Crystal; Symmetry; Theory; Hafnium 5d occupation number per atom; Centre of gravity of the occupied Hf 5d states with respect to the Fermi energy [eV]; Zirconium 4d occupation number per atom; Centre of gravity of the occupied Zr 4d states with respect to the Fermi energy [eV]; Nickel 3d occupation number per atom; Centre of gravity of the occupied Ni 3d states with respect to the Fermi energy [eV]
Hf3ZrNi2; Fmm2; r2SCAN meta-GGA; 3.1; -1.73; 3.2; -1.64; 8.8; -2.42